{"formula": "bare W(110) versus methylated amorphous SiO2 (a model of SiOCH), with 2.8 Si-CH3 and 1.4 OH per nm²", "case": "initial uptake of bis(ethylcyclopentadienyl)ruthenium after the inhibitor acetic acid (100 Pa; a layer with a one-molecule gap in each cell wherever it stays, which leaves SiOCH with none), precursor at 10 Pa", "xc": "transition-state theory on optB88-vdW//r2SCAN+rVV10 (no better than guessing on published processes)", "remark": "r2SCAN+rVV10 missed its lab check on sticking probabilities; first steps on ideal surfaces, not a film's selectivity; one patch of a glass that a learned potential made; the slab may have a lower form; this approach missed its lab check on selectivity; uptake on SiOCH may be too high; uptake on W(110) is rough", "base-10 logarithm of the uptake rate on W(110) relative to SiOCH at 250 °C": -1.8, "base-10 logarithm of the uptake rate on W(110) relative to SiOCH at 350 °C": -2.4}